r2SCAN+D4 run on CH3F2NOS (P-1), at 2 GPa finished: average volume per atom = 9.8 Å³ per atom
r²SCAN run on titanium cobalt antimonide (Ti2CoSb) (P21/m, #11) finished: average volume per atom = 17.0 Å³ per atom
HSE06 run on Rh-Cu-Al compound RhCu2Al4 (Cmmm, #65) finished: incompressibility = 135 GPa
PBEsol run on chromium tantalum molybdenum carbide (Cr2TaMoC4) (Pmm2, #25), Pmm2 ordering, 22% unlike pairs finished: average volume per atom = 9.5 Å³ per atom